Relaxed structures from a DFT study of interstitial Mn at the 90° Shockley partial in Si (Fd-3m)

They can include metastable forms and reference structures, such as a clean host or a free molecule. Learned potentials proposed many of the starting structures, and made any amorphous part.

The defect in the dipole's cell (MnSi576, charge +3, net moment 4 μB), relaxed in r2SCAN:
577
Lattice="18.8433 -18.9121 -0.0004 21.0148 18.9121 -0.0003 0 0 15.3992" pbc="T T T"
Si 16.453 -12.984 0.046
Si 23.08 -12.992 0.045
Si 18.67 -12.2 0.039
Si 25.255 -12.159 0.036
Si 11.928 -9.844 0.029
Si 7.475 -6.65 0.048
Si 9.706 -5.787 0.045
Si 30.717 5.807 0.036
Si 32.948 6.671 0.045
Si 28.492 9.866 0.025
Si 15.168 12.17 0.034
Si 21.758 12.213 0.04
Si 17.344 13.002 0.044
Si 23.974 12.997 0.048
Si 21.009 -16.152 0.103
Si 16.56 -15.345 0.091
Si 9.696 -3.373 0.067
Si 31.775 -2.883 0.122
Si 5.073 -2.751 0.108
Si 35.361 2.761 0.103
Si 8.647 2.893 0.129
Si 30.724 3.393 0.05
Si 4.346 3.566 0.103
Si 17.241 15.356 0.1
Si 23.874 15.359 0.094
Si 19.422 16.161 0.104
Si 37.952 -0.392 0.193
Si 2.491 0.403 0.192
Si 4.745 -0.395 0.26
Si 35.695 0.406 0.256
Si 31.332 -0.605 0.519
Si 9.09 0.616 0.532
Si 29.066 -0.612 1.429
Si 11.358 0.625 1.421
Si 15.738 -0.396 1.685
Si 17.998 0.395 1.746
Si 24.678 0.41 1.69
Si 26.367 -5.922 1.84
Si 26.43 -3.583 1.801
Si 13.146 -3.473 1.82
Si 19.897 -3.537 1.823
Si 28.644 -2.893 1.787
Si 15.443 -2.742 1.814
Si 22.132 -2.733 1.813
Si 22.414 -0.383 1.751
Si 18.283 2.746 1.809
Si 24.971 2.756 1.813
Si 11.775 2.907 1.779
Si 27.269 3.495 1.814
Si 13.989 3.596 1.796
Si 20.517 3.552 1.819
Si 14.052 5.935 1.84
Si 15.292 -9.832 1.926
Si 21.943 -9.841 1.916
Si 28.517 -9.798 1.863
Si 17.523 -9.052 1.915
Si 24.141 -9.037 1.905
Si 30.734 -6.782 1.861
Si 17.555 -6.687 1.872
Si 24.161 -6.691 1.864
Si 13.082 -5.853 1.875
Si 19.788 -5.899 1.863
Si 20.63 5.913 1.863
Si 27.336 5.874 1.873
Si 16.257 6.704 1.86
Si 22.862 6.704 1.87
Si 29.589 6.651 1.94
Si 9.685 6.798 1.857
Si 16.281 9.05 1.905
Si 29.607 9.049 1.949
Si 22.9 9.068 1.916
Si 11.902 9.812 1.865
Si 18.479 9.852 1.914
Si 25.13 9.85 1.927
Si 17.699 -16.138 2.021
Si 19.9 -15.347 2.019
Si 13.092 -13.007 1.975
Si 19.784 -12.989 1.97
Si 15.319 -12.203 1.964
Si 21.984 -12.198 1.963
Si 10.813 -9.02 1.954
Si 10.826 -6.618 1.958
Si 32.917 -5.982 1.964
Si 6.321 -5.886 1.98
Si 32.858 -3.649 2.031
Si 6.247 -3.514 2.021
Si 34.988 -2.757 2.035
Si 8.469 -2.651 2.028
Si 31.962 2.676 2.005
Si 5.439 2.766 2.039
Si 34.186 3.535 2.012
Si 7.57 3.659 2.041
Si 7.505 5.99 1.968
Si 18.445 12.209 1.961
Si 25.109 12.221 1.968
Si 20.645 13.001 1.971
Si 20.538 15.359 2.018
Si 22.739 16.15 2.026
Si 1.424 -0.399 2.11
Si 39.037 0.414 2.101
Si 34.627 -0.409 2.203
Si 5.809 0.419 2.21
Si 8.087 -0.315 2.393
Si 32.348 0.342 2.356
Si 12.371 -0.307 3.414
Si 28.059 0.333 3.422
Si 25.761 -0.394 3.589
Si 14.663 0.405 3.586
Si 29.645 -3.736 3.741
Si 16.547 -3.537 3.745
Si 23.201 -3.526 3.741
Si 18.806 -2.751 3.742
Si 25.424 -2.736 3.717
Si 12.023 -2.648 3.738
Si 19.076 -0.398 3.677
Si 21.329 0.411 3.675
Si 14.996 2.749 3.714
Si 28.401 2.674 3.729
Si 21.605 2.763 3.741
Si 17.217 3.539 3.736
Si 23.864 3.554 3.739
Si 10.773 3.756 3.728
Si 18.635 -9.836 3.845
Si 25.223 -9.823 3.836
Si 14.167 -9.044 3.846
Si 20.851 -9.046 3.835
Si 27.421 -9.047 3.789
Si 14.195 -6.663 3.805
Si 20.881 -6.685 3.793
Si 27.422 -6.727 3.77
Si 29.641 -6.044 3.775
Si 16.447 -5.901 3.791
Si 23.096 -5.884 3.783
Si 17.323 5.897 3.782
Si 23.969 5.917 3.791
Si 10.777 6.06 3.771
Si 12.997 6.74 3.768
Si 19.537 6.699 3.791
Si 26.221 6.683 3.801
Si 12.999 9.061 3.791
Si 19.573 9.06 3.836
Si 26.255 9.063 3.847
Si 15.198 9.836 3.834
Si 21.788 9.851 3.845
Si 16.568 -15.341 3.938
Si 16.456 -12.981 3.894
Si 23.08 -12.991 3.895
Si 18.672 -12.198 3.889
Si 25.256 -12.158 3.886
Si 11.929 -9.841 3.878
Si 7.476 -6.652 3.9
Si 9.706 -5.788 3.895
Si 9.696 -3.373 3.917
Si 35.371 2.764 3.944
Si 30.72 3.432 3.87
Si 30.714 5.833 3.871
Si 32.952 6.675 3.892
Si 28.493 9.863 3.877
Si 15.169 12.172 3.885
Si 21.757 12.213 3.89
Si 17.347 12.997 3.892
Si 23.974 12.998 3.899
Si 17.25 15.351 3.943
Si 23.873 15.359 3.944
Si 21.008 -16.151 3.954
Si 31.778 -2.889 3.971
Si 5.072 -2.75 3.959
Si 37.977 -0.391 4.03
Si 2.488 0.403 4.045
Si 8.647 2.894 3.979
Si 4.345 3.566 3.953
Si 19.429 16.16 3.951
Si 4.742 -0.394 4.112
Si 35.733 0.415 4.078
Si 31.368 -0.599 4.33
Si 9.089 0.617 4.382
Si 29.066 -0.613 5.284
Si 11.358 0.626 5.271
Si 15.739 -0.396 5.534
Si 24.661 0.414 5.521
Si 22.402 -0.384 5.595
Si 18 0.395 5.596
Si 11.775 2.908 5.629
Si 13.988 3.596 5.645
Si 28.518 -9.797 5.712
Si 30.736 -6.782 5.71
Si 17.554 -6.688 5.722
Si 24.162 -6.689 5.713
Si 13.082 -5.854 5.726
Si 19.786 -5.9 5.712
Si 26.37 -5.921 5.691
Si 26.432 -3.579 5.652
Si 13.146 -3.474 5.67
Si 19.893 -3.538 5.671
Si 28.653 -2.897 5.657
Si 15.444 -2.742 5.664
Si 22.128 -2.735 5.659
Si 18.284 2.745 5.659
Si 24.963 2.757 5.661
Si 27.262 3.493 5.652
Si 20.518 3.551 5.669
Si 14.052 5.935 5.689
Si 20.631 5.912 5.713
Si 27.332 5.873 5.723
Si 16.257 6.703 5.71
Si 22.862 6.703 5.72
Si 9.685 6.799 5.707
Si 11.903 9.812 5.713
Si 13.094 -13.007 5.824
Si 19.783 -12.99 5.821
Si 15.322 -12.204 5.813
Si 21.984 -12.198 5.813
Si 15.291 -9.832 5.775
Si 21.944 -9.841 5.766
Si 17.522 -9.053 5.765
Si 10.813 -9.023 5.804
Si 24.141 -9.036 5.755
Si 10.826 -6.619 5.808
Si 32.918 -5.978 5.816
Si 6.321 -5.886 5.831
Si 31.981 2.708 5.788
Si 7.506 5.991 5.818
Si 29.587 6.641 5.789
Si 16.281 9.049 5.754
Si 29.608 9.044 5.804
Si 22.9 9.067 5.766
Si 25.131 9.849 5.777
Si 18.479 9.853 5.765
Si 18.444 12.21 5.813
Si 25.109 12.221 5.818
Si 20.644 13.002 5.821
Si 17.697 -16.139 5.873
Si 19.898 -15.348 5.87
Si 32.86 -3.642 5.884
Si 6.247 -3.514 5.871
Si 35.003 -2.776 5.883
Si 8.468 -2.651 5.878
Si 5.439 2.766 5.889
Si 34.215 3.533 5.865
Si 7.57 3.659 5.891
Si 20.538 15.361 5.871
Si 22.738 16.151 5.877
Si 1.417 -0.399 5.964
Si 34.739 -0.421 6.043
Si 39.027 0.413 5.96
Si 32.515 0.346 6.091
Si 5.809 0.419 6.06
Si 8.087 -0.315 6.243
Mn 30.337 0.921 6.911
Si 12.371 -0.308 7.264
Si 25.664 -0.421 7.443
Si 27.934 0.296 7.373
Si 14.664 0.405 7.435
Si 19.076 -0.398 7.527
Si 21.33 0.411 7.528
Si 27.419 -9.052 7.638
Si 20.875 -6.69 7.643
Si 27.417 -6.732 7.622
Si 29.638 -6.059 7.626
Si 16.446 -5.903 7.642
Si 23.089 -5.894 7.633
Si 29.638 -3.754 7.606
Si 16.547 -3.538 7.595
Si 23.182 -3.537 7.59
Si 18.807 -2.752 7.592
Si 25.406 -2.766 7.572
Si 12.023 -2.649 7.587
Si 14.996 2.748 7.563
Si 28.348 2.667 7.589
Si 21.606 2.763 7.592
Si 17.217 3.538 7.586
Si 23.866 3.553 7.594
Si 10.773 3.756 7.578
Si 17.324 5.897 7.631
Si 23.969 5.916 7.642
Si 10.777 6.061 7.621
Si 12.997 6.74 7.617
Si 19.537 6.699 7.641
Si 12.999 9.061 7.64
Si 16.453 -12.983 7.746
Si 23.079 -12.993 7.745
Si 18.67 -12.201 7.739
Si 25.254 -12.16 7.735
Si 11.925 -9.847 7.728
Si 18.632 -9.839 7.695
Si 25.221 -9.826 7.686
Si 20.848 -9.051 7.685
Si 14.165 -9.049 7.696
Si 14.193 -6.667 7.655
Si 9.706 -5.788 7.745
Si 30.709 5.819 7.725
Si 26.222 6.68 7.655
Si 32.952 6.662 7.745
Si 19.573 9.06 7.686
Si 26.255 9.061 7.698
Si 15.198 9.835 7.683
Si 21.787 9.851 7.695
Si 28.493 9.861 7.729
Si 15.169 12.171 7.736
Si 21.757 12.213 7.741
Si 17.346 12.998 7.745
Si 23.973 12.998 7.749
Si 21.007 -16.152 7.804
Si 16.564 -15.344 7.79
Si 7.476 -6.653 7.75
Si 9.696 -3.374 7.767
Si 31.774 -2.92 7.831
Si 5.072 -2.75 7.809
Si 35.367 2.76 7.812
Si 8.647 2.893 7.829
Si 30.76 3.393 7.757
Si 4.345 3.565 7.803
Si 17.249 15.352 7.807
Si 23.873 15.359 7.795
Si 19.427 16.161 7.805
Si 37.965 -0.391 7.897
Si 2.487 0.402 7.896
Si 4.742 -0.395 7.962
Si 35.714 0.411 7.978
Si 9.089 0.616 8.232
Si 31.307 -0.686 8.347
Si 11.359 0.625 9.12
Si 29.022 -0.639 9.217
Si 15.739 -0.396 9.384
Si 18 0.395 9.446
Si 24.652 0.41 9.409
Si 26.355 -5.94 9.544
Si 26.404 -3.606 9.512
Si 13.146 -3.475 9.52
Si 19.892 -3.54 9.523
Si 28.61 -2.924 9.501
Si 15.444 -2.743 9.514
Si 22.127 -2.737 9.515
Si 22.395 -0.386 9.452
Si 18.284 2.745 9.508
Si 24.967 2.755 9.514
Si 11.775 2.908 9.478
Si 27.268 3.49 9.547
Si 13.989 3.596 9.495
Si 20.518 3.551 9.519
Si 14.052 5.935 9.539
Si 15.29 -9.835 9.627
Si 21.939 -9.846 9.616
Si 28.517 -9.799 9.563
Si 17.521 -9.054 9.615
Si 24.135 -9.045 9.606
Si 30.735 -6.788 9.562
Si 17.553 -6.689 9.572
Si 24.151 -6.702 9.565
Si 13.082 -5.855 9.575
Si 19.785 -5.901 9.563
Si 20.631 5.912 9.563
Si 27.335 5.871 9.576
Si 16.258 6.703 9.559
Si 22.862 6.703 9.571
Si 9.684 6.798 9.557
Si 16.281 9.049 9.604
Si 22.9 9.067 9.616
Si 11.902 9.807 9.563
Si 25.13 9.849 9.627
Si 18.479 9.852 9.615
Si 17.695 -16.14 9.726
Si 19.896 -15.35 9.72
Si 13.089 -13.011 9.68
Si 19.781 -12.992 9.671
Si 15.317 -12.206 9.665
Si 21.981 -12.202 9.663
Si 10.813 -9.025 9.656
Si 10.826 -6.621 9.658
Si 32.917 -5.987 9.668
Si 6.321 -5.887 9.681
Si 32.861 -3.655 9.749
Si 6.247 -3.515 9.721
Si 34.99 -2.761 9.738
Si 8.468 -2.651 9.728
Si 31.973 2.66 9.733
Si 5.439 2.765 9.739
Si 34.192 3.531 9.721
Si 7.57 3.659 9.741
Si 7.505 5.99 9.668
Si 29.593 6.628 9.655
Si 29.61 9.035 9.652
Si 18.444 12.209 9.665
Si 25.109 12.221 9.668
Si 20.644 13.002 9.672
Si 20.537 15.36 9.723
Si 22.738 16.151 9.728
Si 1.418 -0.4 9.816
Si 39.029 0.412 9.817
Si 34.626 -0.414 9.91
Si 5.808 0.419 9.91
Si 8.087 -0.315 10.092
Si 32.349 0.328 10.125
Si 12.372 -0.308 11.113
Si 28.006 0.32 11.163
Si 25.727 -0.399 11.307
Si 14.664 0.405 11.285
Si 29.642 -3.75 11.444
Si 16.546 -3.538 11.445
Si 23.19 -3.531 11.446
Si 18.806 -2.752 11.444
Si 25.409 -2.744 11.426
Si 12.024 -2.649 11.437
Si 19.074 -0.398 11.379
Si 21.326 0.41 11.384
Si 14.996 2.749 11.413
Si 21.606 2.762 11.442
Si 17.217 3.538 11.436
Si 23.866 3.552 11.446
Si 10.773 3.756 11.428
Si 18.632 -9.839 11.546
Si 25.221 -9.826 11.536
Si 27.419 -9.052 11.49
Si 14.165 -9.047 11.547
Si 20.847 -9.05 11.536
Si 14.194 -6.666 11.505
Si 20.877 -6.689 11.494
Si 27.419 -6.733 11.473
Si 29.64 -6.054 11.475
Si 16.446 -5.902 11.492
Si 23.09 -5.889 11.485
Si 28.397 2.656 11.452
Si 17.323 5.897 11.481
Si 23.969 5.915 11.491
Si 10.777 6.06 11.471
Si 12.997 6.738 11.467
Si 19.537 6.698 11.491
Si 26.222 6.681 11.506
Si 12.999 9.059 11.491
Si 19.572 9.06 11.536
Si 26.256 9.061 11.547
Si 15.198 9.832 11.534
Si 21.787 9.851 11.545
Si 16.56 -15.346 11.642
Si 16.451 -12.985 11.597
Si 23.079 -12.993 11.595
Si 18.668 -12.201 11.589
Si 25.254 -12.161 11.586
Si 11.927 -9.846 11.58
Si 7.477 -6.655 11.598
Si 9.706 -5.789 11.594
Si 9.696 -3.374 11.616
Si 30.726 3.385 11.612
Si 30.717 5.8 11.591
Si 32.947 6.668 11.598
Si 28.495 9.858 11.577
Si 15.169 12.167 11.588
Si 21.757 12.213 11.591
Si 17.344 13.001 11.594
Si 23.973 12.998 11.598
Si 23.873 15.359 11.645
Si 21.007 -16.152 11.654
Si 31.769 -2.882 11.676
Si 5.072 -2.75 11.659
Si 37.95 -0.392 11.743
Si 2.488 0.402 11.747
Si 35.361 2.759 11.66
Si 8.647 2.893 11.678
Si 4.345 3.565 11.653
Si 17.243 15.356 11.654
Si 19.423 16.161 11.654
Si 4.743 -0.395 11.812
Si 35.693 0.403 11.811
Si 31.331 -0.604 12.097
Si 9.09 0.616 12.081
Si 29.059 -0.615 12.993
Si 11.359 0.626 12.969
Si 15.739 -0.396 13.235
Si 24.658 0.41 13.249
Si 28.641 -2.898 13.342
Si 22.401 -0.384 13.304
Si 18 0.395 13.298
Si 11.775 2.908 13.328
Si 13.989 3.596 13.345
Si 28.517 -9.8 13.413
Si 30.735 -6.788 13.41
Si 17.553 -6.689 13.422
Si 24.159 -6.693 13.414
Si 13.082 -5.854 13.425
Si 19.785 -5.901 13.414
Si 26.365 -5.925 13.392
Si 26.427 -3.587 13.356
Si 13.146 -3.474 13.37
Si 19.893 -3.539 13.374
Si 15.444 -2.742 13.364
Si 22.126 -2.735 13.365
Si 18.284 2.746 13.359
Si 24.969 2.754 13.365
Si 27.267 3.492 13.375
Si 20.519 3.551 13.37
Si 14.051 5.935 13.389
Si 20.631 5.912 13.412
Si 27.336 5.871 13.426
Si 16.258 6.703 13.41
Si 22.862 6.702 13.42
Si 9.685 6.797 13.407
Si 11.902 9.808 13.413
Si 13.089 -13.012 13.528
Si 19.782 -12.991 13.521
Si 15.316 -12.206 13.515
Si 21.982 -12.2 13.513
Si 15.29 -9.834 13.476
Si 21.942 -9.843 13.466
Si 17.521 -9.054 13.465
Si 10.813 -9.022 13.505
Si 24.139 -9.039 13.455
Si 10.826 -6.619 13.508
Si 32.915 -5.981 13.514
Si 6.321 -5.886 13.528
Si 7.505 5.989 13.518
Si 29.593 6.636 13.501
Si 16.281 9.048 13.455
Si 29.609 9.039 13.503
Si 22.9 9.067 13.465
Si 25.131 9.849 13.476
Si 18.478 9.853 13.465
Si 18.443 12.21 13.513
Si 25.11 12.221 13.517
Si 20.643 13.002 13.521
Si 17.695 -16.141 13.575
Si 19.896 -15.349 13.57
Si 32.853 -3.648 13.585
Si 6.248 -3.514 13.569
Si 34.985 -2.757 13.585
Si 8.469 -2.651 13.577
Si 31.961 2.661 13.57
Si 5.439 2.765 13.589
Si 34.182 3.529 13.566
Si 7.57 3.658 13.59
Si 20.535 15.361 13.571
Si 22.737 16.151 13.577
Si 1.414 -0.4 13.663
Si 39.022 0.411 13.661
Si 34.623 -0.41 13.758
Si 5.811 0.419 13.759
Si 8.089 -0.315 13.941
Si 32.344 0.327 13.944
Si 12.371 -0.307 14.963
Si 28.041 0.322 14.979
Si 25.749 -0.393 15.141
Si 14.663 0.405 15.135
Si 19.077 -0.398 15.23
Si 21.33 0.411 15.233
Si 27.42 -9.049 15.338
Si 20.88 -6.686 15.343
Si 27.422 -6.729 15.321
Si 29.642 -6.05 15.322
Si 16.447 -5.901 15.342
Si 23.094 -5.886 15.333
Si 29.648 -3.746 15.29
Si 16.547 -3.537 15.296
Si 23.198 -3.527 15.292
Si 18.807 -2.751 15.294
Si 25.419 -2.737 15.269
Si 12.023 -2.648 15.287
Si 14.996 2.749 15.263
Si 28.396 2.663 15.287
Si 21.607 2.763 15.292
Si 17.217 3.538 15.285
Si 23.866 3.553 15.294
Si 10.773 3.755 15.278
Si 17.323 5.897 15.331
Si 23.97 5.916 15.341
Si 10.777 6.06 15.321
Si 12.996 6.74 15.318
Si 19.537 6.699 15.34
Si 12.999 9.061 15.341
Si 18.634 -9.837 15.395
Si 25.222 -9.824 15.386
Si 14.166 -9.045 15.396
Si 20.849 -9.048 15.385
Si 14.194 -6.665 15.355
Si 26.222 6.684 15.353
Si 19.573 9.06 15.385
Si 26.255 9.064 15.397
Si 15.198 9.834 15.383
Si 21.788 9.851 15.394
